Q: What does hybrid DFT (HSE06) give for a film, in (001) orientation, of MgRuO₄ (about 10 Å thick (on the ordered crystal's own axes), with S for the outermost O) (remark: doubtful)?
A: The computed E_g is 0.72 eV.

Q: What does HISS give for a RbAu₂AsS₄(010) slab (I222) (11.8 Å film)?
A: The computed E_g is 3.10 eV.

Task: estimate the RS-DDH result for ZnCdHg4Se2Te4 (C2) (remark: doubtful: the step to a band edge, which was taken from another method's bands, may not hold here).
Answer: computed E_g 1.81 eV

Task: estimate the HISS result for the (001) surface of HgP2 (P43212) (4.9 Å film).
Answer: computed E_g 2.08 eV

Q: What does hybrid DFT (HSE06) give for an ordered Si₀.₅Sn₀.₅(10-10) slab (P-3m1) (14.7 Å film, hydrogen-capped)?
A: The computed E_g is 1.22 eV.

Task: estimate the HISS result for a film, in (110) orientation, of Al₂SbBi (about 9 Å thick, with P for the outermost Bi).
Answer: computed E_g 1.44 eV

Q: What does HSEsol give for a Ni₂As(111) slab (Fm-3m) (12.5 Å film)?
A: The computed E_g is 0.00 eV.

Task: estimate the M06-SX result for Ga₂GeSe (I-42d).
Answer: computed E_g 1.42 eV

Q: What does DFT (r2SCAN) give for ordered Sn₀.₄Ge₀.₆Se₀.₂Te₀.₈ (R3m)?
A: The computed E_g is 0.50 eV.

Task: estimate the hybrid DFT (HSE06) result for a (10-10) film of La3RuIn (about 13 Å thick (on the ordered crystal's own axes)).
Answer: computed E_g 0.00 eV

Task: estimate the hybrid DFT (HSE06) result for Pd2Au8Ag (C2/m).
Answer: computed E_g 0.00 eV

Task: estimate the hybrid DFT (HSE06) result for a film, in (10-10) orientation, of SnAs (about 10 Å thick, with P for the outermost As).
Answer: computed E_g 0.00 eV